Calculated properties

Formula & System & Method & Remark & Result \\
\hline
amorphous-phase GaF$_3$ & ligand transfer F* + SiHCl(CH3)2 → Cl* + SiHF(CH3)2, which hands Cl to a top Ga atom (originally bonded to 5 F), 1.39 nm² cell & HSE06-D3(BJ)//r2SCAN+rVV10 & r2SCAN+rVV10 missed its lab check on barriers; one site of one small amorphous model & activation barrier relative to the adsorbed state 0.26 eV; transition-state energy relative to the separated reactants -0.29 eV; reverse reaction barrier with the products still adsorbed 0.95 eV \\
amorphous SiO2 with 1.4 free OH per nm² & etch step (*O)Si(OH)3 + H2O(g) + H2O(g) → *OH + H2O(g) + Si(OH)4(g) (H2O breaking the last Si-O back bond, with a second H2O as the proton's relay; once the site has reacted with 2 H2O), at the Si that starts bonded to O at 1.62, O at 1.63, O at 1.63 and O at 1.64 Å, whose 1.64 Å bond breaks, 1.45 nm² cell & r2SCAN+rVV10 & this method missed its lab check on barriers; a higher saddle may lie on the way; one patch of a glass that a learned potential made; one site of one small amorphous model; the barrier may be largely the molecule's release from another site; the surface is metastable, as it has a lower form & activation barrier relative to the adsorbed reactants 2.29 eV; transition-state energy relative to the separated reactants -0.14 eV; E(TS) − E(adsorbed products) 0.72 eV; overall energy barrier (largest increase from any state to a subsequent one, including desorption) 3.30 eV \\
Ge(111) surface with each topmost Ge atom bonded to one H atom & etch step (*Ge)SiH(OH)2 + H2O(g) → *GeH + SiH(OH)3(g) (H2O breaking the last Si-Ge back bond), 1.25 nm² cell & HSE06-D3(BJ)//r2SCAN+rVV10 with a ωB97M-V cluster correction & r2SCAN+rVV10 missed its lab check on barriers & activation barrier relative to the adsorbed reactants 1.13 eV; transition-state energy relative to the separated reactants 0.74 eV; E(TS) − E(adsorbed products) 1.75 eV \\
Br-terminated Si(100)-(2×1), one Br per dimer atom & etch step (*Si)2(*SiBr)SiBr + H(g) → (*Si)(*SiBr)SiHBr + *Si• (H• breaking the Si-Si back bond), 1.18 nm² cell & rev-vdW-DF2//r2SCAN+rVV10 & r2SCAN+rVV10 missed its lab check on barriers; semilocal DFT tends to lower or remove radicals' barriers; the saddle may be that of another motion & activation barrier relative to the adsorbed state 0.03 eV; transition-state energy relative to the separated reactants -0.05 eV; E$_a$,rev 0.83 eV; overall activation barrier (maximum energy increase from any state to a subsequent one) 0.03 eV \\
Ge(001)-(2×1)-H surface & reaction Si2H6(g) + H* → SiH3* + SiH4(g) (exchange with a surface group; the molecule's Si atom gives one of its own H atoms to the leaving group, and takes the surface's) at a surface Sn atom next to Ge, 2.56 nm² cell & r2SCAN+rVV10 & not checked against measurements & activation barrier relative to the adsorbed state 1.85 eV; transition-state energy relative to the separated reactants 1.50 eV; reverse activation barrier measured from the adsorbed final state 2.15 eV; overall energy barrier including desorption (largest rise from any state to a later one) 1.85 eV \\
α-Al$_2$O$_3$(0001) bearing 15.3 bridging OH per nm² (hydroxylated) & reaction OH* + H2O2 → OOH* + H2O (surface group's replacement), 1.37 nm² cell & RPBE//r2SCAN+rVV10 & not checked against measurements; a lower path may exist; the product isn't quite the equation's & energy barrier relative to the adsorbed reactants 2.82 eV; transition-state energy relative to the separated reactants 2.49 eV; E(TS) − E(adsorbed products) 1.28 eV \\
bare β-Si3N4(0001) & reaction Ti(NMe2)4 → Ti(NMe2)3* + NMe2* (dissociative adsorption), 1.50 nm² cell & RPBE//r2SCAN+rVV10 & r2SCAN+rVV10 missed its lab check on barriers; a lower path may exist & energy barrier relative to the adsorbed reactants 0.85 eV; transition-state energy relative to the separated reactants -1.46 eV \\
GaN (000$\bar{1}$) face covered with adsorbed hydrogen & reaction GeH4(g) + H* → GeH3* + H2(g) (exchange with a surface group; the molecule's Ge atom gives one of its own H atoms to the leaving group, and takes the surface's) at a surface N atom, H on three top atoms in four, 1.05 nm² cell & r2SCAN+rVV10 & not checked against measurements; a lower path may exist & activation energy from an intermediate 3.02 eV; transition-state energy relative to the separated reactants 2.53 eV; reverse activation barrier measured from the adsorbed final state 2.49 eV \\
amorphous-phase HfOF$_2$ & ligand transfer F* + Sn(acac)2 → acac* + SnF(acac), which hands acac to a top Hf atom (originally bonded to 6 F), 1.39 nm² cell & rev-vdW-DF2//r2SCAN+rVV10 & r2SCAN+rVV10 missed its lab check on barriers; a lower path may exist; one site of one small amorphous model & activation barrier relative to the adsorbed state 0.18 eV; transition-state energy relative to the separated reactants -0.92 eV; reverse reaction barrier with the products still adsorbed 0.56 eV \\
pristine anatase TiO$_2$(101) & reaction SiCl3* → SiCl2* + Cl* (further dissociation; following Si2Cl6 → SiCl3* + SiCl3*; the grafted Si is bonded to one O of the surface; SiCl3 = trichlorosilyl), 1.16 nm² cell & RPBE//r2SCAN+rVV10 & not checked against measurements; other bonds change too & barrier height with respect to the start of the path 1.83 eV; reverse reaction barrier 1.08 eV \\
monoclinic HfO$_2$($\bar{1}$11) with hydroxyl coverages of 2.3 OH/nm² (terminal) and 2.3 OH/nm² (bridging) & reaction O-W(NtBu)2(NMe2)* + H2O → O-W(NtBu)2(OH)* + HNMe2 (co-reactant's ligand exchange; following O-H* + W(NtBu)2(NMe2)2 → O-W(NtBu)2(NMe2)* + HNMe2; the grafted W is bonded to two O of the surface), 1.31 nm² cell & r2SCAN+rVV10 & this method missed its lab check on barriers; a higher saddle may lie on the way; the barrier may be largely the molecule's release from another site & activation barrier relative to the adsorbed state 2.11 eV; transition-state energy relative to the separated reactants 0.78 eV; reverse activation barrier measured from the adsorbed final state 1.84 eV \\
AlAs (110) surface, otherwise clean & reaction H2(g) + CH3* → H* + CH4(g) (exchange with a surface group; the molecule's H atom bonds to the surface group's C atom, and the rest of the molecule stays on the surface) at a surface Al atom, a neighbouring As bears H, 1.36 nm² cell & ωB97M-V//r2SCAN+rVV10 & not checked against measurements & activation barrier relative to the adsorbed state 1.42 eV; transition-state energy relative to the separated reactants 1.26 eV; reverse activation barrier measured from the adsorbed final state 1.40 eV; overall energy barrier including desorption (largest rise from any state to a later one) 1.42 eV \\